First-principles data

| compound | system | method | remark | core-level Ir 4f7/2 binding energy (from the Fermi level, calibrated to one measured line) [eV] | core-level Ir 4f7/2 binding-energy shift (relative to the substrate's own line) [eV] |
|---|---|---|---|---|---|
| pristine Ir(111) | surface Ir atom (bonded to H and 9 Ir; level with the adsorbate-free surface's top heavy atom; one of 3 alike) beside the adsorbed product of the step SiHMe3 → SiMe3* + H*, adsorbate coverage of 0.98 per nm² | PBEsol ΔSCF on r2SCAN+rVV10 geometries | its lab check passed, but had no case like this; the product may have lower forms | 60.34 | -0.47 |